Simulation summary

## Ni5AsTe2 (space group I4/mmm)
HSE06+D3(BJ) results
theoretical band gap: 0.00 eV

## NbWS4 (space group Cm), 2D slab, 2 layers
r²SCAN+rVV10 results
density of electronic states g(E) within roughly 0.2 eV on either side of the Fermi level: 0.409 states/eV per atom

## RuIrCo3(010) (space group Imm2), 7.1 Å film
HSE06 results
remark: doubtful: it includes the strain energy of another functional's geometry
E_surf: 1.97 J m-2

## MgRuGa (space group I4mm)
HSE06 results
density of electronic states g(E) within roughly 0.2 eV on either side of the Fermi level: 0.289 states/eV per atom
average Fermi velocity: 6.704 10⁵ m/s

## Cs2PtH4(100) (space group P42/mnm), 12.2 Å film
PBEsol results
electron affinity χ: 1.27 eV

## CrPd6Sn (space group P4/mmm), neutral palladium vacancy (next to 8 Pd and 4 Sn), 32-atom cell, from the pure elements
r²SCAN results
ΔEf: 0.85 eV

## Cu2HgSiSe2Te2 (space group Fmm2)
PBEsol results
heat of formation: -0.16 eV/atom

## BaSrNi2O6 (space group P-6m2)
LDA+U results
harmonic mean of the directional hole effective masses: 5.385 mₑ
largest normal-mode wavenumber at the simulation cell's Brillouin-zone center: 685.8 1/cm

## NbWMo2Te8 (space group Pm), arsenic substitutional on tellurium (site 7 of 8), 1 in 32
r²SCAN+D3(BJ) results
density of electronic states g(E) within roughly 0.4 eV on either side of the Fermi level: 0.329 states/eV per atom

## Ca2NbNi3As4 (space group C222), lanthanum substitutional on calcium, 1 in 6
r²SCAN results
unit cell dimension a: 5.871 Å
lattice constant b: 5.876 Å
unit-cell parameter c: 10.09 Å
⟨dNN⟩ (dopant site, 17-fold coordination): 3.244 Å
ΔV/V (per-atom volumes): 0.965 %

## Mg4ScRh5 (space group P4/mmm)
SevenNet-0 (machine-learned potential) results
remark: without LO-TO splitting
highest optical phonon frequency at Γ: 321 1/cm

## BiSbSe2Te (space group P21/m), 2D slab, 1 layer
LDA results
valence band maximum below the vacuum level: 5.80 eV

## Hf2ZrNbN4 (space group P4/mmm), neutral nitrogen vacancy (next to 4 Hf and 2 Zr), 32-atom cell
OFR2 results
density of electronic states g(E) within roughly 0.4 eV on either side of the Fermi level: 0.391 states/eV per atom

## Y3NiIn2Ga3 (space group P-62m)
MACE-MPA-0 (machine-learned potential) results
remark: without LO-TO splitting
highest optical phonon frequency at Γ: 171 1/cm

## CaZn2Sn2 (space group Fmmm)
MACE-MPA-0 (machine-learned potential) results
shear modulus (VRH average): 14.52 GPa
Hill Young's modulus EH: 39.66 GPa
c11: 56.13 GPa
c12: 44.17 GPa
c13: 41.47 GPa
c33: 81.55 GPa

## Ca4Ir (space group Pm-3m), iron substitutional on iridium, 1 in 8
HISS results
density of electronic states g(E) within roughly 0.4 eV on either side of the Fermi level: 0.500 states/eV per atom
spin polarisation in the vicinity of the Fermi level: -0.36 %
largest local magnetic moment (spin contribution): 3.023 μ_B